Computed values

With DFT (r2SCAN), we obtain for BeCa$_{7}$ (space group P$\bar{6}$m2) (remark: doubtful: the cell and its end members may not have kept one structure) an enthalpy of mixing ΔH$_{mix}$ with respect to pure P63/mmc beryllium and P63/mmc calcium of 268.9 meV/atom.